Simulation summary

Σ3(112) GB in Mo with interstitial C at site 1 in a 2× supercell
functional: PET-MAD (a learned potential, grain ang: 20, relaxed ang: 14)
segregation energy per defect: -1.28 eV
boundary energy: -0.252 J/m²
excess volume: 0.295 Å

Cu Σ5(310) GB + V_Cu (tight site, ×2 cell)
functional: PET-MAD (a learned potential)
segregation energy per defect: -0.418 eV
boundary energy: 1.25 J/m²
excess volume: 0.399 Å

a Σ13(510) grain boundary in W with B in hole 1
functional: r2SCAN
segregation energy per defect: -4.61 eV
excess volume: 0.360 Å
specific resistance: 1.005 fΩ m²

a (11-22) grain boundary in Ru with its tight atom taken out, in a 2-fold cell
functional: PET-MAD (a learned potential)
segregation energy per defect: 0.17 eV
boundary energy: 1.35 J/m²
excess volume: 0.365 Å

a Σ5(310) grain boundary in Co with B in hole 1 and H in hole 2 and H in hole 3 and Si for its tight atom
functional: r2SCAN
segregation energy per defect: -0.634 eV
boundary energy: -0.719 J/m²
excess volume: 0.807 Å
specific resistance: 1.015 fΩ m²

Σ5(210) GB in Cu with S substituted at the compressed site
functional: PET-MAD (a learned potential)
segregation energy per defect: -1.02 eV
boundary energy: -0.174 J/m²
excess volume: 1.28 Å

Σ5 twist (100) grain boundary in Cu, second form, with C in hole 1 and C in hole 2
functional: PET-MAD (a learned potential)
segregation energy per defect: -0.531 eV
boundary energy: 0.523 J/m²
excess volume: 0.617 Å

C-doped Ru (21-30) grain boundary (dopant at interstitial position 1, cell enlarged 2-fold)
functional: r2SCAN
segregation energy per defect: -1.37 eV
boundary energy: 1.51 J/m²
excess volume: 0.349 Å
specific resistance: 0.6531 fΩ m²